Q: What does r2SCAN with HSE06 band edges give for V_O in CaZrGeO5 (P-1) (2i, frac. coords. 0.07 0.66 0.87, growth conditions minimizing the defect's E_form) (remark: further charges may be stable)?
A: The formation energy with Fermi level in mid gap is 1.15 eV.

Task: estimate the r2SCAN with HSE06 band edges result for F_O in B-type Sc2O3 (4i, frac. coords. 0.03 0 0.66, growth conditions minimizing the defect's E_form) (remark: further charges may be stable).
Answer: formation energy with Fermi level in mid gap -1.54 eV